Task: estimate the r2SCAN+rVV10 result for lithium palladium sulfide (LiPd2S3) in No. 166.
Answer: energy spacing of the two uppermost valence bands 0.38 eV

Q: What does r²SCAN give for cobalt phosphoselenide in No. 14?
A: The energy spacing of the two uppermost valence bands is 0.83 eV.

Q: What does r²SCAN give for Ge3As4 in No. 215?
A: The energy spacing of the two uppermost valence bands is 0.00 eV.

Task: estimate the r2SCAN+rVV10 result for cesium sodium bismuth antimonide (Cs4Na2BiSb) in No. 187.
Answer: energy spacing of the two uppermost valence bands 0.00 eV

Task: estimate the r²SCAN result for thallium silver palladium oxide (Tl2Ag2PdO6) in No. 12.
Answer: energy spacing of the two uppermost valence bands 0.37 eV

Task: estimate the r²SCAN result for PrPS in No. 62.
Answer: energy spacing of the two uppermost valence bands 0.00 eV

Task: estimate the r2SCAN+rVV10 result for Sr2CaBi2 in P-3m1.
Answer: energy spacing of the two uppermost valence bands 1.02 eV

Q: What does r2SCAN+rVV10 give for strontium calcium tin bromide (SrCa2SnBr8) in No. 10?
A: The energy spacing of the two uppermost valence bands is 1.06 eV.

Q: What does r2SCAN+rVV10 give for potassium cadmium scandium bromide (KCdScBr6) in No. 163?
A: The energy spacing of the two uppermost valence bands is 0.00 eV.

Q: What does r2SCAN+rVV10 give for rubidium dysprosium yttrium sulfide (Rb2DyYS4) in No. 10?
A: The energy spacing of the two uppermost valence bands is 0.00 eV.

Task: estimate the r²SCAN result for potassium technetium selenide (K2Tc3Se6) in No. 15.
Answer: energy spacing of the two uppermost valence bands 0.00 eV

Q: What does r2SCAN+rVV10 give for C10H16ClNO4 in No. 11?
A: The energy spacing of the two uppermost valence bands is 0.00 eV.